[SevenNet-l3i5 (machine-learned potential)] cristobalite-type BPO4 (space group I-4), As substituting for P, 1 in 5: substitution energy E_sub = 3.90 eV
[LDA] Bi3 Sb1 Se1 Te5 (space group P1, no. 1), Sn atom occupying a Bi lattice site (next to 1 Se and 5 Te), 1/9 substitution (remark: doubtful: it includes the strain energy of another functional's geometry): substitution energy E_sub = 0.04 eV
[rev-vdW-DF2] lead selenide (PbSe) (space group Cmcm, no. 63), As atom occupying a Se lattice site, 1/12 substitution: substitution energy E_sub = 1.80 eV
[GGA-PBE] TaNbSe2Te2 (space group P-6m2), Sb substituting for Se, 1 in 8 (remark: doubtful: it includes the strain energy of another functional's geometry): substitution energy E_sub = 1.75 eV
[GGA-PBE] W2SeTe3 (space group P3m1), I substituting for Te (site 3 of 3), 1 in 12 (remark: doubtful: it includes the strain energy of another functional's geometry): substitution energy E_sub = 1.17 eV
[GGA-PBE] L10 ZnPd (space group P4/mmm, no. 123), In atom occupying a Pd lattice site, 1/16 substitution: substitution energy E_sub = 1.76 eV
[RPBE] Al4 Sr1 (space group I4/mmm, no. 139), Na atom occupying a Sr lattice site, 1/5 substitution (remark: doubtful: it includes the strain energy of another functional's geometry): substitution energy E_sub = 1.28 eV
[r2SCAN+D3(BJ)] Pt1 Se1 Te1 (space group P3m1, no. 156), Al atom occupying a Pt lattice site, 1/9 substitution: substitution energy E_sub = -0.35 eV
[GGA-PBE] Al10 Mo1 Nb1 (space group R-3, no. 148), Sn atom occupying an Al lattice site (next to 9 Al and 3 Mo), 1/40 substitution: substitution energy E_sub = 1.01 eV
[GGA-PBE] In2Al3As4Sb (space group Cm), Te substituting for As (site 4 of 4), 1 in 12 (remark: doubtful): substitution energy E_sub = 0.73 eV
[GGA-PBE] ordered Si2.5Ge1.5C (space group Cm, no. 8), In atom occupying a Si lattice site (site 2 of 5), 1/15 substitution: substitution energy E_sub = -1.21 eV
[MACE-MPA-0 (machine-learned potential)] alpha-PbF2 (space group Pnma), Ga substituting for Pb, 1 in 8: substitution energy E_sub = 0.91 eV
[LDA] Hf1 Se4 Sn1 (space group P-3m1, no. 164), Cl atom occupying a Se lattice site (next to 3 Hf), 1/16 substitution (remark: doubtful: it includes the strain energy of another functional's geometry): substitution energy E_sub = -0.82 eV
[SevenNet-0 (machine-learned potential)] rhombohedral aluminum carbide, N atom occupying a C lattice site (5-fold site), +1.5% biaxial strain in the (0001) plane, 1/12 doping: substitution energy E_sub = -3.16 eV
[GGA-PBEsol] ordered Sc0.8Al0.2N (space group R-3m, no. 166), Cd atom occupying an Al lattice site, 1/4 substitution: substitution energy E_sub = 5.14 eV
[LDA] InGa2N3 (space group P3m1), Mg substituting for In (site 1 of 2), 1 in 6: substitution energy E_sub = -0.68 eV
[SevenNet-l3i5 (machine-learned potential)] simple cubic germanium, substitutional Sn, 1/32 substitution: substitution energy E_sub = 0.15 eV
[GGA-PBE] Ge4Si (space group Cm), Ga substituting for Ge (site 1 of 8), 1 in 24 (remark: doubtful): substitution energy E_sub = 0.19 eV
[LDA] 2H-WS2 (space group P63/mmc), Cl substituting for S, under +3% of biaxial strain in the (0001) plane, 1 in 16: substitution energy E_sub = 1.39 eV
[LDA] Ga3 In1 S1 Se3 (space group P3m1, no. 156), As atom occupying a Se lattice site (site 1 of 3), 1/12 substitution (remark: doubtful: it includes the strain energy of another functional's geometry): substitution energy E_sub = 1.30 eV
[GGA-PBE] SnGe (space group Cm), P substituting for Ge (site 1 of 5), 1 in 15 (remark: doubtful: it includes the strain energy of another functional's geometry): substitution energy E_sub = 0.44 eV
[PET-OMAD-S (machine-learned potential)] Sr2TiRuO6 (space group P4/mmm), Sc substituting for Sr, 1 in 8: substitution energy E_sub = 1.01 eV
[optB86b-vdW] titanium (Ti) (space group Fm-3m, no. 225), substitutional Hf, 1/27 substitution (remark: doubtful: it includes the strain energy of another functional's geometry): substitution energy E_sub = 0.21 eV
[SCAN] BC8 carbon, substitutional B, 1/32 substitution (remark: doubtful: it includes the strain energy of another functional's geometry): substitution energy E_sub = 1.54 eV